## K2AgAuTe2 (11-20) in P-6m2, 7.0 Å film
HSE06 results
EA: 2.74 eV

## Sr2HfTe4 (010) in Pbam, 13.1 Å film
HSE06 results
mean nearest-neighbor separation: 2.980 Å
height difference between the highest and lowest nuclei in the film: 12.12 Å
minimum atomic pair distance r_min: 2.810 Å

## CsBH4 in F-43m, (001) surface, 14.4 Å film
rev-vdW-DF2 results
valence band maximum below the vacuum level: 6.52 eV

## Cu2HgSiTe2S2 in Fmm2
PBEsol results
mixing energy relative to Cu2HgSiTe4 and Cu2HgSiS4 in the I-42m structure: 47.27 meV atom⁻¹

## Cd2STe in P3m1, neutral Te interstitial, 36-atom cell
HSE06 results
calculated largest energy gap near the Fermi level: 0.964 eV
calculated E_LUMO − E_HOMO: 0.964 eV

## La3Cu8Zn in P3m1, V_Cu× center (next to 6 Cu, 5 La and 1 Zn), 36-atom cell
r2SCAN results
average outward relaxation of the first-neighbor shell around the defect: 0.020 Å
maximum host-atom displacement: 0.326 Å

## Nb (niobium) in Fd-3m
WC results
DOS within ~0.2 eV of E_F: 1.048 states/eV per atom

## Nb5Mo4Cu (110) in P4/mmm, 9.1 Å film
HSE06 results
DOS within ~0.2 eV of E_F: 0.675 states/eV per atom